Computed values

Rb2LiCoCl6 in P-3m1, No. 164, (11-20) surface plane, 10.3-Å-thick slab
functional: PET-OMat-S (machine-learned potential)
surface energy: 0.15 J/m²

TiAs2-type HfSb2, (010) surface plane, 18.7-Å-thick slab
functional: MACE-MPA-0 (machine-learned potential)
surface energy: 0.63 J/m²

CaSn2Bi2 in Cmcm, (001) surface, 4.6 Å film
functional: DFT-HSE06
remark: doubtful: it includes the strain energy of another functional's geometry
surface energy: 0.34 J/m²

Pu in Fddd, No. 70, (010) surface plane, 6.9-Å-thick slab
functional: optB86b-vdW
remark: doubtful: it includes the strain energy of another functional's geometry
surface energy: 2.45 J/m²

LaAgZn2 in Pnma, No. 62, (001) surface plane, 15.3-Å-thick slab
functional: SOGGA
remark: doubtful: it includes the strain energy of another functional's geometry
surface energy: 1.04 J/m²

rutile-type SiO2, (100) surface plane, 8.4-Å-thick slab
functional: DFT-HSE06
surface energy: 1.19 J/m²
observed: SiO2 (phase not stated): mean surface energy 0.3 J/m²

NbNiAs in Pnma, No. 62, (001) surface plane, 10.8-Å-thick slab
functional: DFT-r2SCAN
surface energy: 1.83 J/m²

Ca4Pd2N in I4/mmm, No. 139, (100) surface plane, 9.3-Å-thick slab
functional: rev-vdW-DF2
remark: doubtful: it includes the strain energy of another functional's geometry
surface energy: 0.73 J/m²